Computed values

MoZn₈ in I4/mmm, on the lattice of MoPd8
functional: HSE06 hybrid DFT
calculated electronic band gap: 0.00 eV